Experiment gives KNbO2F (cubic perovskite, Pm-3m) a density of 4.67 g/cm³ (X-ray density).
Task: estimate the r2SCAN+rVV10 result for tetragonal KNbO2F in P4/mmm.
Answer: crystallographic density Dx 4.50 g/cm^3, energy relative to competing phases 121 meV per atom, cohesion energy 5.66 eV per atom and DOS(EF) 0.15 per eV per atom

Task: estimate the perturbation theory (r2SCAN) result for Pd2ICl3 in P1 (temperature: 300, bands: hse06, carriers: holes, doping: 19).
Answer: ε∞ (AMSET input) 6.9